Computed values

- ordered Sc0.8In0.2N(010) surface (space group No. 71), 9.0 Å thick layer: r2SCAN electron affinity 2.87 eV
- θ-Al2O3 (space group C2/m), (001) surface, 21.9 Å film: PBEsol electron affinity 3.74 eV; vs expt.: Al2O3 (amorphous): electron affinity = 3 eV
- AlPO4(001) surface (space group No. 4), 13.5 Å thick layer: LAK electron affinity 3.31 eV
- orthorhombic CaCl2(010) surface (space group No. 58), 16.0 Å thick layer: PBEsol electron affinity 2.60 eV
- MgCdTe2 (space group P3m1), (11-20) surface, 9.1 Å film: PBE+D3(BJ) electron affinity 3.53 eV
- ordered Ga0.5Al0.5As(11-20) surface (space group No. 156), 8.0 Å thick layer: PBEsol electron affinity 3.97 eV
- PtSSe (space group No. 11), two-dimensional structure, 2L: PBE+rVV10L electron affinity 4.69 eV
- GeBi2Se4 (space group No. 160), two-dimensional structure, layer count 1: r²SCAN+rVV10 (remark: doubtful) electron affinity 4.76 eV